First-principles data

Within MACE-MPA-0 (machine-learned potential), V6NiSi (space group Pm-3) (periodic 1/1 multilayer) is found to have a Debye temperature from elastic constants of 487.5 K.

Within DFT (PBE), ZrTaGe2Si2 (space group C2) (periodic 1/1 multilayer) is found to have a formation enthalpy of -0.43 eV/atom.

CoTa2 (space group Fm-3m) was studied in revTPSS, where its magnetic moment equals 0.32 μB per atom.

Within revTPSS, CuAgIn5Sn (space group P4mm) (1 + 1 superlattice) is found to have an average DOS within approximately ±0.4 eV of the Fermi level of 0.390 states/eV per atom.

Within DFT (PBEsol), CaPbCl4 (space group R-3m) (1 + 1 superlattice) (remark: doubtful) is found to have a hole effective mass m_h* harmonically averaged over directions of 0.949 m0.

HfVO4 (space group P-421m) (2 + 2 superlattice) was studied in PET-OMat-S (machine-learned potential), where its average volume per atom equals 11.5 A^3/atom.

Within HSE03, an ultrathin sheet of ScSbSe2Te (180°-twisted bilayer, Te-on-Se stacking) (remark: doubtful: the gap is so narrow that the bands may be crossed or inverted) is found to have a calculated bandgap energy of 0.06 eV.

An ultrathin sheet of NbSSe (bilayer, 0° twist, Se at the hollow site) was studied in DFT-LDA, where its average DOS within approximately ±0.2 eV of the Fermi level equals 0.895 states/eV per atom.